First-principles data

According to HSE06+SOC, p-type conduction in cubic calcium metatantalate has a Seebeck coefficient at 600 K and a carrier concentration of 1e+18 cm⁻³ of 829 uV/K, a Seebeck coefficient at 600 K and a carrier concentration of 1e+19 cm⁻³ of 630 uV/K, a Seebeck coefficient at 600 K and a carrier concentration of 1e+20 cm⁻³ of 432 uV/K and a Seebeck coefficient at 600 K and a carrier concentration of 1e+21 cm⁻³ of 237 uV/K.
According to HSE06+SOC, p-type conduction in BaSrTiS4 (P21/m) has a Seebeck coefficient at 600 K and a carrier concentration of 1e+18 cm⁻³ of 700 uV/K, a Seebeck coefficient at 600 K and a carrier concentration of 1e+19 cm⁻³ of 501 uV/K, a Seebeck coefficient at 600 K and a carrier concentration of 1e+20 cm⁻³ of 303 uV/K and a Seebeck coefficient at 600 K and a carrier concentration of 1e+21 cm⁻³ of 110 uV/K.
At the r2SCAN+SOC level, p-type conduction in okayamalite (Ca2SiB2O7) (remark: The holes are so heavy that they may hop rather than move in bands, which the calculation assumes) shows a Seebeck coefficient at 600 K and a carrier concentration of 1e+18 cm⁻³ of 865 uV/K, a Seebeck coefficient at 600 K and a carrier concentration of 1e+19 cm⁻³ of 667 uV/K, a Seebeck coefficient at 600 K and a carrier concentration of 1e+20 cm⁻³ of 469 uV/K and a Seebeck coefficient at 600 K and a carrier concentration of 1e+21 cm⁻³ of 270 uV/K.
At the HSE06+SOC level, p-type conduction in YCuMgTe3 (P21/m) shows a Seebeck coefficient at 600 K and a carrier concentration of 1e+18 cm⁻³ of 511 uV/K, a Seebeck coefficient at 600 K and a carrier concentration of 1e+19 cm⁻³ of 316 uV/K, a Seebeck coefficient at 600 K and a carrier concentration of 1e+20 cm⁻³ of 143 uV/K and a Seebeck coefficient at 600 K and a carrier concentration of 1e+21 cm⁻³ of 34 uV/K.
At the r2SCAN+SOC level, electrons in Cu2HgSnSe3S (Cm) (remark: The undoped crystal's own electrons and holes change the coefficient by 10 μV/K or more up to 10¹⁸ per cm³ at 300 K, up to 10¹⁹ at 600 K and up to 10²⁰ at 900 K, and the second set's often at heavier doping and lower temperature too. Those values hang on the gap, and on giving electrons and holes the same relaxation time. r2SCAN can close a real gap. HSE06 gives these bands a gap of 0.40 eV) shows a Seebeck coefficient at 600 K and a carrier concentration of 1e+18 cm⁻³ of -57 uV/K, a Seebeck coefficient at 600 K and a carrier concentration of 1e+19 cm⁻³ of -88 uV/K and a Seebeck coefficient at 600 K and a carrier concentration of 1e+20 cm⁻³ of -99 uV/K.
According to HSE06+SOC, electrons in BaSr3Zr4O12 (Pm) has a Seebeck coefficient at 600 K and a carrier concentration of 1e+18 cm⁻³ of -625 uV/K, a Seebeck coefficient at 600 K and a carrier concentration of 1e+19 cm⁻³ of -428 uV/K, a Seebeck coefficient at 600 K and a carrier concentration of 1e+20 cm⁻³ of -247 uV/K and a Seebeck coefficient at 600 K and a carrier concentration of 1e+21 cm⁻³ of -106 uV/K.
At the HSE06+SOC level, holes in half-Heusler LuNiSb (F-43m) shows a Seebeck coefficient at 600 K and a carrier concentration of 1e+18 cm⁻³ of 85 uV/K, a Seebeck coefficient at 600 K and a carrier concentration of 1e+19 cm⁻³ of 255 uV/K, a Seebeck coefficient at 600 K and a carrier concentration of 1e+20 cm⁻³ of 148 uV/K and a Seebeck coefficient at 600 K and a carrier concentration of 1e+21 cm⁻³ of 45 uV/K.
At the HSE06+SOC level, p-type conduction in Cs3VO(CO3)(O2)2 (Cm) (remark: The holes are so heavy that they may hop rather than move in bands, which the calculation assumes) shows a Seebeck coefficient at 600 K and a carrier concentration of 1e+18 cm⁻³ of 785 uV/K, a Seebeck coefficient at 600 K and a carrier concentration of 1e+19 cm⁻³ of 586 uV/K, a Seebeck coefficient at 600 K and a carrier concentration of 1e+20 cm⁻³ of 387 uV/K and a Seebeck coefficient at 600 K and a carrier concentration of 1e+21 cm⁻³ of 180 uV/K.
According to r2SCAN+SOC, electrons in BaAg2SnSeS3 (P1) (remark: The undoped crystal's own electrons and holes change the coefficient by 10 μV/K or more up to 10¹⁸ per cm³ at 900 K, and the second set's often at heavier doping and lower temperature too. Those values hang on the gap, and on giving electrons and holes the same relaxation time. r2SCAN usually makes a gap too narrow. HSE06 gives these bands a gap of 1.21 eV) has a Seebeck coefficient at 600 K and a carrier concentration of 1e+18 cm⁻³ of -436 uV/K, a Seebeck coefficient at 600 K and a carrier concentration of 1e+19 cm⁻³ of -245 uV/K and a Seebeck coefficient at 600 K and a carrier concentration of 1e+20 cm⁻³ of -90 uV/K.
At the HSE06+SOC level, electrons in AgCuAl2Te4 (I-42m) shows a Seebeck coefficient at 600 K and a carrier concentration of 1e+18 cm⁻³ of -446 uV/K, a Seebeck coefficient at 600 K and a carrier concentration of 1e+19 cm⁻³ of -266 uV/K and a Seebeck coefficient at 600 K and a carrier concentration of 1e+20 cm⁻³ of -127 uV/K.
At the r2SCAN+SOC level, p-type conduction in C16H16CdO10S (C2) (remark: The holes are so heavy that they may hop rather than move in bands, which the calculation assumes) shows a Seebeck coefficient at 600 K and a carrier concentration of 1e+18 cm⁻³ of 733 uV/K, a Seebeck coefficient at 600 K and a carrier concentration of 1e+19 cm⁻³ of 534 uV/K, a Seebeck coefficient at 600 K and a carrier concentration of 1e+20 cm⁻³ of 334 uV/K and a Seebeck coefficient at 600 K and a carrier concentration of 1e+21 cm⁻³ of 118 uV/K.
At the r2SCAN+SOC level, p-type conduction in HP-clinoenstatite magnesium metasilicate shows a Seebeck coefficient at 600 K and a carrier concentration of 1e+18 cm⁻³ of 785 uV/K, a Seebeck coefficient at 600 K and a carrier concentration of 1e+19 cm⁻³ of 587 uV/K, a Seebeck coefficient at 600 K and a carrier concentration of 1e+20 cm⁻³ of 389 uV/K and a Seebeck coefficient at 600 K and a carrier concentration of 1e+21 cm⁻³ of 193 uV/K.
According to HSE06+SOC, holes in CaCl2·6H2O (P321) has a Seebeck coefficient at 600 K and a carrier concentration of 1e+18 cm⁻³ of 766 uV/K, a Seebeck coefficient at 600 K and a carrier concentration of 1e+19 cm⁻³ of 567 uV/K, a Seebeck coefficient at 600 K and a carrier concentration of 1e+20 cm⁻³ of 369 uV/K and a Seebeck coefficient at 600 K and a carrier concentration of 1e+21 cm⁻³ of 172 uV/K.
According to HSE06+SOC, p-type conduction in tellurobismuthite (dibismuth tritelluride) has a Seebeck coefficient at 600 K and a carrier concentration of 1e+18 cm⁻³ of 18 uV/K, a Seebeck coefficient at 600 K and a carrier concentration of 1e+19 cm⁻³ of 94 uV/K, a Seebeck coefficient at 600 K and a carrier concentration of 1e+20 cm⁻³ of 168 uV/K and a Seebeck coefficient at 600 K and a carrier concentration of 1e+21 cm⁻³ of 72 uV/K.
At the r2SCAN+SOC level, conduction-band electrons in tetragonal palladium monoxide (P42/mmc) (remark: The undoped crystal's own electrons and holes change the coefficient by 10 μV/K or more up to 10²¹ per cm³ at 300 K, up to 10²¹ at 600 K and up to 10²¹ at 900 K, and the second set's often at heavier doping and lower temperature too. Those values, of which some even have their sign reversed, hang on the overlap, and on giving electrons and holes the same relaxation time. r2SCAN can close a real gap) shows a Seebeck coefficient at 600 K and a carrier concentration of 1e+18 cm⁻³ of 24 uV/K, a Seebeck coefficient at 600 K and a carrier concentration of 1e+19 cm⁻³ of 23 uV/K, a Seebeck coefficient at 600 K and a carrier concentration of 1e+20 cm⁻³ of 19 uV/K and a Seebeck coefficient at 600 K and a carrier concentration of 1e+21 cm⁻³ of -22 uV/K.
At the r2SCAN+SOC level, conduction-band electrons in NaSr3NbO6 (R-3c) shows a Seebeck coefficient at 600 K and a carrier concentration of 1e+18 cm⁻³ of -747 uV/K, a Seebeck coefficient at 600 K and a carrier concentration of 1e+19 cm⁻³ of -549 uV/K, a Seebeck coefficient at 600 K and a carrier concentration of 1e+20 cm⁻³ of -351 uV/K and a Seebeck coefficient at 600 K and a carrier concentration of 1e+21 cm⁻³ of -158 uV/K.
According to r2SCAN+SOC, p-type conduction in sodium chlorate (P213) (remark: The holes are so heavy that they may hop rather than move in bands, which the calculation assumes) has a Seebeck coefficient at 600 K and a carrier concentration of 1e+18 cm⁻³ of 838 uV/K, a Seebeck coefficient at 600 K and a carrier concentration of 1e+19 cm⁻³ of 640 uV/K, a Seebeck coefficient at 600 K and a carrier concentration of 1e+20 cm⁻³ of 441 uV/K and a Seebeck coefficient at 600 K and a carrier concentration of 1e+21 cm⁻³ of 239 uV/K.
According to r2SCAN+SOC, conduction-band electrons in Y3SbO7 (Cmcm) has a Seebeck coefficient at 600 K and a carrier concentration of 1e+18 cm⁻³ of -515 uV/K, a Seebeck coefficient at 600 K and a carrier concentration of 1e+19 cm⁻³ of -319 uV/K, a Seebeck coefficient at 600 K and a carrier concentration of 1e+20 cm⁻³ of -142 uV/K and a Seebeck coefficient at 600 K and a carrier concentration of 1e+21 cm⁻³ of -40 uV/K.
At the HSE06+SOC level, p-type conduction in Sr3InRhO6 (R-3c) shows a Seebeck coefficient at 600 K and a carrier concentration of 1e+18 cm⁻³ of 783 uV/K, a Seebeck coefficient at 600 K and a carrier concentration of 1e+19 cm⁻³ of 584 uV/K, a Seebeck coefficient at 600 K and a carrier concentration of 1e+20 cm⁻³ of 386 uV/K and a Seebeck coefficient at 600 K and a carrier concentration of 1e+21 cm⁻³ of 185 uV/K.
According to r2SCAN+SOC, p-type conduction in MgZn3S4 (Pm) has a Seebeck coefficient at 600 K and a carrier concentration of 1e+18 cm⁻³ of 692 uV/K, a Seebeck coefficient at 600 K and a carrier concentration of 1e+19 cm⁻³ of 494 uV/K, a Seebeck coefficient at 600 K and a carrier concentration of 1e+20 cm⁻³ of 301 uV/K and a Seebeck coefficient at 600 K and a carrier concentration of 1e+21 cm⁻³ of 132 uV/K.
According to r2SCAN+SOC, p-type conduction in Ge2Ta2O7 (Cmc21) has a Seebeck coefficient at 600 K and a carrier concentration of 1e+18 cm⁻³ of 684 uV/K, a Seebeck coefficient at 600 K and a carrier concentration of 1e+19 cm⁻³ of 486 uV/K, a Seebeck coefficient at 600 K and a carrier concentration of 1e+20 cm⁻³ of 291 uV/K and a Seebeck coefficient at 600 K and a carrier concentration of 1e+21 cm⁻³ of 132 uV/K.
According to r2SCAN+SOC, conduction-band electrons in InGa2F9 (P321) has a Seebeck coefficient at 600 K and a carrier concentration of 1e+18 cm⁻³ of -500 uV/K, a Seebeck coefficient at 600 K and a carrier concentration of 1e+19 cm⁻³ of -304 uV/K and a Seebeck coefficient at 600 K and a carrier concentration of 1e+20 cm⁻³ of -129 uV/K.
According to r2SCAN+SOC, conduction-band electrons in Mg2HgZnS4 (I-42m) has a Seebeck coefficient at 600 K and a carrier concentration of 1e+18 cm⁻³ of -398 uV/K, a Seebeck coefficient at 600 K and a carrier concentration of 1e+19 cm⁻³ of -208 uV/K and a Seebeck coefficient at 600 K and a carrier concentration of 1e+20 cm⁻³ of -70 uV/K.
According to HSE06+SOC, p-type conduction in rubidium metaborate (R-3c) (remark: The holes are so heavy that they may hop rather than move in bands, which the calculation assumes) has a Seebeck coefficient at 600 K and a carrier concentration of 1e+18 cm⁻³ of 795 uV/K, a Seebeck coefficient at 600 K and a carrier concentration of 1e+19 cm⁻³ of 597 uV/K, a Seebeck coefficient at 600 K and a carrier concentration of 1e+20 cm⁻³ of 398 uV/K and a Seebeck coefficient at 600 K and a carrier concentration of 1e+21 cm⁻³ of 199 uV/K.